When (PCl₃)(P₄O₉) in Cm, no. 8 is calculated with r2SCAN, the energy of formation is -1.73 eV/atom.